First-principles data

In2Al5PAs6 in P1, neutral As vacancy (site 2 of 6), 28-atom cell by DFT (PBE) => mean outward shift of the defect site's first shell of neighbours -0.149 Å, largest shift of a host atom 0.896 Å
TiPtSSe₃ in P3m1, neutral vacant selenium site (site 3 of 3), 24-atom cell by PBE+D3(BJ) => mean outward shift of the defect site's first shell of neighbours -0.003 Å, largest shift of a host atom 0.046 Å
AlVC₂ in R3m, neutral vacant vanadium site, 28-atom cell by DFT (PBEsol) => mean outward shift of the defect site's first shell of neighbours 0.358 Å, largest shift of a host atom 0.729 Å
ordered Ga₀.₆Al₀.₄As₀.₄Sb₀.₆ in Cm, neutral vacant aluminum site (next to 3 As and 1 Sb), 30-atom cell by r2SCAN meta-GGA => mean outward shift of the defect site's first shell of neighbours -0.162 Å, largest shift of a host atom 0.573 Å
InAl₂P₂As in P3m1, neutral indium on the arsenic site, 54-atom cell by DFT (PBEsol) => mean outward shift of the defect site's first shell of neighbours 0.136 Å, largest shift of a host atom 0.159 Å
Ge2SiN4 in P21/m, neutral Si-on-Ge antisite (site 1 of 2), 28-atom cell by r2SCAN meta-GGA => mean outward shift of the defect site's first shell of neighbours -0.078 Å, largest shift of a host atom 0.084 Å
ScGe₂SbTe₅ in P3m1, neutral germanium on the antimony site, 36-atom cell by rVV10 => mean outward shift of the defect site's first shell of neighbours -0.049 Å, largest shift of a host atom 0.094 Å
Pt₇Au in Fm3̄m, neutral vacant platinum site (next to 12 Pt), 32-atom cell by DFT (PBEsol) => mean outward shift of the defect site's first shell of neighbours -0.062 Å, largest shift of a host atom 0.062 Å
Hf2S3Se in P3m1, neutral Se vacancy, 24-atom cell by PBE+D3(BJ) => mean outward shift of the defect site's first shell of neighbours 0.273 Å, largest shift of a host atom 0.847 Å
Ta2SiGe in Pmm2, neutral Ta-on-Ge antisite, 32-atom cell by r2SCAN meta-GGA => mean outward shift of the defect site's first shell of neighbours 0.011 Å, largest shift of a host atom 0.245 Å
corundum-type indium sesquioxide, neutral vacant indium site, 30-atom cell by DFT (PBE) => mean outward shift of the defect site's first shell of neighbours 0.219 Å, largest shift of a host atom 0.256 Å
Hf₂Zr₂C₃N in R3m, neutral carbon on the nitrogen site, 32-atom cell by DFT (PBEsol) => mean outward shift of the defect site's first shell of neighbours -0.011 Å, largest shift of a host atom 0.021 Å
GeSi3 in Pm, neutral Si vacancy (site 9 of 9), 24-atom cell by r2SCAN meta-GGA => mean outward shift of the defect site's first shell of neighbours -0.053 Å, largest shift of a host atom 0.318 Å
selenium monosulfide in C2, neutral sulfur on the selenium site (site 1 of 2), 24-atom cell by DFT (PBEsol) => mean outward shift of the defect site's first shell of neighbours -0.059 Å, largest shift of a host atom 0.079 Å
Na₂CdPb in F4̄3m, neutral vacant cadmium site, 32-atom cell by r2SCAN meta-GGA => mean outward shift of the defect site's first shell of neighbours -0.239 Å, largest shift of a host atom 0.476 Å
ε-Hf₃N₂, neutral vacant hafnium site (6-fold site), 35-atom cell by r2SCAN meta-GGA => mean outward shift of the defect site's first shell of neighbours 0.126 Å, largest shift of a host atom 0.127 Å